{"formula": "tetragonal ZnBeGe2As4", "sg": "I-4", "xc": "GGA-PBEsol", "elastic Debye temperature [K]": 358.5}
{"formula": "monoclinic ordered In0.5Ga0.5Sb", "sg": "Cm", "xc": "GGA-PBEsol", "elastic Debye temperature [K]": 215.0}
{"formula": "Ba3MgN2O", "sg": "P4/mmm", "xc": "HSE06", "elastic Debye temperature [K]": 263.4}
{"formula": "triclinic Al9NiTi2", "sg": "P-1", "xc": "PET-OMat-S (machine-learned potential)", "elastic Debye temperature [K]": 480.7}
{"formula": "tetragonal BeCd4SeTe4", "sg": "I-4m2", "xc": "GGA-PBEsol", "elastic Debye temperature [K]": 183.0}
{"formula": "trigonal Zn4HgMg3S8", "sg": "P3m1", "xc": "GGA-PBEsol", "elastic Debye temperature [K]": 293.0}
{"formula": "In3P2As", "sg": "Pmn21", "xc": "GGA-PBEsol", "elastic Debye temperature [K]": 273.3}
{"formula": "monoclinic In4BAs3Sb2", "sg": "Cm", "xc": "PET-OMat-S (machine-learned potential)", "elastic Debye temperature [K]": 239.3}
{"formula": "tetragonal CdLiCsTe2", "sg": "I-4m2", "xc": "GGA-PBEsol", "elastic Debye temperature [K]": 160.5}
{"formula": "monoclinic In2RbCsCl6", "sg": "Cm", "xc": "r²SCAN", "elastic Debye temperature [K]": 117.7}
{"formula": "Lu2PdZnO6", "sg": "R-3", "xc": "GGA-PBEsol", "elastic Debye temperature [K]": 338.1}
{"formula": "rhombohedral GaNaSe2", "sg": "R-3m", "xc": "GGA-PBEsol", "elastic Debye temperature [K]": 281.6}
{"formula": "tetragonal Zn2CdMgSe4", "sg": "P-42m", "xc": "GGA-PBEsol", "elastic Debye temperature [K]": 233.8}
{"formula": "Rh2PdGa", "sg": "I4/mmm", "xc": "GGA-PBEsol", "elastic Debye temperature [K]": 348.5}
{"formula": "Ca4NPSe", "sg": "Cmcm", "xc": "MACE-MPA-0 (machine-learned potential)", "elastic Debye temperature [K]": 404.4}
{"formula": "In5NP3As", "sg": "Imm2", "xc": "GGA-PBEsol", "elastic Debye temperature [K]": 281.8}
{"formula": "rhombohedral ZnK2Cs2As2", "sg": "R-3m", "xc": "SOGGA", "elastic Debye temperature [K]": 144.8}
{"formula": "trigonal Cd3Be3S5Se", "sg": "P3m1", "xc": "GGA-PBEsol", "elastic Debye temperature [K]": 304.9}
{"formula": "orthorhombic AlSc2N3", "sg": "Pmmm", "xc": "LDA", "elastic Debye temperature [K]": 973.6}
{"formula": "tetragonal CdZnAg2Au4", "sg": "I4/mmm", "xc": "PET-MAD-S 1.6 (machine-learned potential)", "elastic Debye temperature [K]": 152.7}
{"formula": "tetragonal ordered GaTe0.5Se0.5", "sg": "P4mm", "xc": "GGA-PBEsol", "elastic Debye temperature [K]": 201.2}
{"formula": "monoclinic Ti2MoZrSi4", "sg": "Pm", "xc": "GGA-PBEsol", "elastic Debye temperature [K]": 561.4}
{"formula": "SrMgPO4F", "sg": "C2/c", "xc": "GGA-PBEsol", "elastic Debye temperature [K]": 493.1}
{"formula": "tetragonal AlAgSiSe4", "sg": "I-4", "xc": "GGA-PBEsol", "elastic Debye temperature [K]": 220.2}
{"formula": "trigonal ZrHfO", "sg": "P3m1", "xc": "HSE06", "elastic Debye temperature [K]": 441.3}
{"formula": "rhombohedral ordered Sn0.4Ge0.6", "sg": "R3m", "xc": "PET-OMat-S (machine-learned potential)", "elastic Debye temperature [K]": 252.2}
{"formula": "orthorhombic Pd2PtZr", "sg": "Cmcm", "xc": "GGA-PBEsol", "elastic Debye temperature [K]": 339.6}
{"formula": "AgBiSCl2", "sg": "Cmcm", "xc": "r²SCAN", "elastic Debye temperature [K]": 198.7}
{"formula": "orthorhombic RhCsS2", "sg": "Immm", "xc": "PET-OMat-S (machine-learned potential)", "elastic Debye temperature [K]": 144.3}
{"formula": "HfV2C2", "sg": "Immm", "xc": "GGA-PBEsol", "elastic Debye temperature [K]": 607.7}
{"formula": "monoclinic AlIn4Ir4B", "sg": "C2/m", "xc": "MACE-MPA-0 (machine-learned potential)", "elastic Debye temperature [K]": 273.5}
{"formula": "Pd5Al", "sg": "C2/m", "xc": "GGA-PBEsol", "elastic Debye temperature [K]": 310.9}